Simulation summary

compound & space group & theory & inverse screening radius [Å⁻¹] \\
\hline
AlPO4 & I-4 & a fit to the RPA's screening (on r2SCAN's bands) & 1.33 \\